DFT results

near-interface Si2O≡Si• center with added H in HfO$_{2}$/Si(001), 0.5 Å into the Si from interface 1, the upper (001) face of Si against HfO2 | r2SCAN meta-GGA (remark: one site in one model; this method missed its lab check) | length of the Si-H bond, charge 0 1.484 angstrom | ω$_{e}$ of the Si-H stretch, charge state 0 2206 cm⁻¹ | anharmonic Si–H stretching frequency, charge state 0 2139 cm⁻¹ | harmonic ν(Si-D) at q = 0 1587 cm⁻¹ | anharmonic ν(Si-D), q = 0 1552 cm⁻¹
O vacancy with added 2 H near the interface of HfO2/SiO2 on Si0.75Ge0.25(001) strained to Si, 0.1 Å into the amorphous SiO2 from interface 1, the upper (001) face of Si0.75Ge0.25 against SiO2 | r2SCAN meta-GGA (remark: one site in one model; this method missed its lab check) | length of the Si-H bond, charge 0 1.494 angstrom | ω$_{e}$ of the Si-H stretch, charge state 0 2121 cm⁻¹ | anharmonic Si–H stretching frequency, charge state 0 2037 cm⁻¹ | harmonic ν(Si-D) at q = 0 1526 cm⁻¹ | anharmonic ν(Si-D), q = 0 1482 cm⁻¹